- a free-standing (100) film of 6 cation layers cut from non-polar orthorhombic (Pbcn) Hf0.5Zr0.5O2, indexed on a 4.9 × 5.7 × 5.2 Å cell, Hf and Zr in alternate planes, with 1 × (O replaced by NH) on each face per 30 Å² cell: one-shot HSE06 on r2SCAN+rVV10 orbitals and geometries (remark: not checked against measurements; the bare film is only metastable; it may have no barrier to the lower form; sensitive to the arrangement of H; only metastable) ΔIP vs. bare film (bulk VBM reference, mean of both surfaces) -1.13 eV